{"formula": "InAlN2", "sg": "P3m1", "case": "neutral Li interstitial, 36-atom cell, from the pure elements", "xc": "r²SCAN", "ΔE_f [eV]": 1.28}
{"formula": "orthorhombic osmium diboride", "sg": "Pmmn", "case": "neutral interstitial B (B(i)), supercell size: 24 atoms, chemical potential limit: Os-rich", "xc": "GGA-PBEsol", "ΔE_f [eV]": 3.83}
{"formula": "Mg2PtO4", "sg": "Imma", "case": "neutral O vacancy (V(O)) (next to 2 Mg and 2 Pt), pure-element reservoirs, 28-atom supercell", "xc": "LDA", "ΔE_f [eV]": 3.80}
{"formula": "WZ aluminium arsenide", "case": "neutral Al vacancy (V(Al)), supercell size: 48 atoms, chemical potential limit: As-rich", "xc": "WC", "remark": "doubtful: it includes the strain energy of another functional's geometry", "ΔE_f [eV]": 3.00}
{"formula": "TiZnGa2", "sg": "P4/mmm", "case": "neutral Zn on the Ti site (Zn(Ti)), pure-element reservoirs, 32-atom supercell", "xc": "PET-OMAD-S (machine-learned potential)", "ΔE_f [eV]": 2.47}
{"formula": "HfZrTi2Se8", "sg": "Pm", "case": "neutral Se vacancy (site 4 of 8), 24-atom cell, from the pure elements", "xc": "MACE-MPA-0+D3(BJ) (machine-learned potential)", "ΔE_f [eV]": 2.50}
{"formula": "GaAl2Sb3", "sg": "P3m1", "case": "neutral Al vacancy (site 3 of 4), 36-atom cell, from the pure elements", "xc": "GGA-PBEsol", "remark": "doubtful", "ΔE_f [eV]": 2.20}
{"formula": "yttrium nickel borocarbide", "sg": "I4/mmm", "case": "neutral C vacancy (V(C)), pure-element reservoirs, 30-atom supercell", "xc": "PET-OMat-S (machine-learned potential)", "ΔE_f [eV]": 1.03}
{"formula": "manganese diselenide", "sg": "Pa-3", "case": "neutral Mn vacancy (V(Mn)), supercell size: 24 atoms, chemical potential limit: Mn-rich", "xc": "GGA-PBEsol", "ΔE_f [eV]": 1.14}
{"formula": "TiSSe", "sg": "P3m1", "case": "neutral Ti vacancy (V(Ti)), pure-element reservoirs, 27-atom supercell", "xc": "LDA", "ΔE_f [eV]": 6.19}
{"formula": "Ga4Se3S", "sg": "P3m1", "case": "neutral S vacancy (V(S)), pure-element reservoirs, 32-atom supercell", "xc": "LDA", "remark": "doubtful: it includes the strain energy of another functional's geometry", "ΔE_f [eV]": 3.43}
{"formula": "ScInN2", "sg": "Amm2", "case": "neutral In vacancy (site 3 of 3), 24-atom cell, from the pure elements", "xc": "optB88-vdW", "remark": "doubtful: it includes the strain energy of another functional's geometry", "ΔE_f [eV]": 4.22}
{"formula": "indium(III) arsenide", "sg": "P3m1", "case": "neutral H interstitial (H(i)), in-plane strain: +2% biaxial, plane: (0001), cell size: 36 atoms, μ_In at the In-rich limit", "xc": "rVV10", "remark": "doubtful: it includes the strain energy of another functional's geometry", "ΔE_f [eV]": 1.24}
{"formula": "In3GaSe3S", "sg": "P3m1", "case": "neutral In-on-Se antisite (site 1 of 3), 32-atom cell, from the pure elements", "xc": "PET-OMat-S (machine-learned potential)", "remark": "doubtful: it includes the strain energy of another functional's geometry", "ΔE_f [eV]": 2.52}
{"formula": "titanium mononitride", "case": "neutral Ti vacancy (V(Ti)), supercell size: 32 atoms, chemical potential limit: Ti-rich", "xc": "TPSS", "remark": "doubtful: it includes the strain energy of another functional's geometry", "ΔE_f [eV]": 3.64}
{"formula": "BaSr4O5", "sg": "Immm", "case": "neutral O vacancy (V(O)) (site 1 of 3), pure-element reservoirs, 30-atom supercell", "xc": "MACE-MPA-0 (machine-learned potential)", "ΔE_f [eV]": 5.47}
{"formula": "C15 NaPt2", "sg": "Fd-3m", "case": "neutral Na vacancy (V(Na)), supercell size: 24 atoms, chemical potential limit: Pt-rich", "xc": "GGA-PBE", "ΔE_f [eV]": 1.24}
{"formula": "PbBi2Te4", "sg": "R3m", "case": "neutral Bi-on-Pb antisite, 28-atom cell, from the pure elements", "xc": "rev-vdW-DF2", "ΔE_f [eV]": 0.50}
{"formula": "Y3InN4", "sg": "Cmmm", "case": "neutral In vacancy (V(In)), pure-element reservoirs, 32-atom supercell", "xc": "GGA-PBEsol", "ΔE_f [eV]": 5.14}
{"formula": "Hf2Zr2CN2", "sg": "R3m", "case": "neutral interstitial Hf (Hf(i)), pure-element reservoirs, 28-atom supercell", "xc": "GGA-PBEsol", "ΔE_f [eV]": 6.66}
{"formula": "MgCd2Zn3O6", "sg": "Cm", "case": "neutral O vacancy (V(O)) (site 1 of 6), pure-element reservoirs, 36-atom supercell", "xc": "r2SCAN+D4", "ΔE_f [eV]": 2.64}
{"formula": "In3GaAl2Sb6", "sg": "P3m1", "case": "neutral In on the Sb site (In(Sb)) (next to 4 Al), pure-element reservoirs, 36-atom supercell", "xc": "SevenNet-l3i5 (machine-learned potential)", "ΔE_f [eV]": 1.25}
{"formula": "MoSSe", "sg": "P-6m2", "case": "neutral Mo vacancy (next to 6 Se), 24-atom cell, from the pure elements", "xc": "PBE+D3(BJ)", "ΔE_f [eV]": 5.11}
{"formula": "PbGe2SeTe2", "sg": "P3m1", "case": "neutral Se-on-Te antisite (6-fold site), 24-atom cell, from the pure elements", "xc": "r²SCAN", "ΔE_f [eV]": -0.17}
{"formula": "MgZn2Te3", "sg": "Imm2", "case": "neutral Te vacancy (V(Te)) (next to 2 Mg and 2 Zn), pure-element reservoirs, 30-atom supercell", "xc": "r2SCAN+rVV10", "ΔE_f [eV]": 3.48}
{"formula": "Pb2SnS2Se", "sg": "P3m1", "case": "neutral Pb vacancy (next to 3 S and 3 Se), 24-atom cell, from the pure elements", "xc": "PET-OMAD-S (machine-learned potential)", "ΔE_f [eV]": 1.24}
{"formula": "Si6C5Ge", "sg": "Pmm2", "case": "neutral C vacancy (V(C)) (site 3 of 3), pure-element reservoirs, 48-atom supercell", "xc": "r²SCAN", "ΔE_f [eV]": 4.07}
{"formula": "GeSiC2", "sg": "R3m", "case": "neutral Si-on-C antisite (site 2 of 2), 28-atom cell, from the pure elements", "xc": "PET-OMat-S (machine-learned potential)", "ΔE_f [eV]": 1.30}
{"formula": "NaSbO2", "sg": "C2/c", "case": "neutral Sb vacancy, 32-atom cell, from the pure elements", "xc": "MACE-MPA-0 (machine-learned potential)", "ΔE_f [eV]": 1.70}
{"formula": "wurtzite gallium(III) phosphide", "sg": "P6_3mc", "case": "neutral Ga vacancy (V(Ga)), in-plane strain: -1.5% biaxial, plane: (0001), cell size: 36 atoms, μ_P at the P-rich limit", "xc": "r2SCAN+D3(BJ)", "remark": "doubtful: it includes the strain energy of another functional's geometry", "ΔE_f [eV]": 3.84}
{"formula": "Ru2Pt", "sg": "Immm", "case": "neutral Ru vacancy (V(Ru)), supercell size: 27 atoms, chemical potential limit: Pt-rich", "xc": "r²SCAN", "ΔE_f [eV]": 2.51}
{"formula": "MoSeTe", "sg": "P-6m2", "case": "neutral Se on the Mo site (Se(Mo)) (next to 6 Te), pure-element reservoirs, 24-atom supercell", "xc": "rev-vdW-DF2", "ΔE_f [eV]": 2.93}